DFT results

With HSE06 on r²SCAN geometries, we obtain for an O atom (bonded to 2 In, 1 Ga and 1 Zn; 3.13 Å from the defect) at an O vacancy (charge 0; the missing O was bonded to 2 In and 1 Ga; nearest metals Ga at 1.6 Å, In at 1.8 Å, In at 2.4 Å, Ga at 3.3 Å and Zn at 3.4 Å) in amorphous InGaZnO4 quenched at 3 K/ps (remark: such values missed their lab check; a learned potential made the glass) a C_Q (e²qQ/h) of ¹⁷O of 2.16 MHz.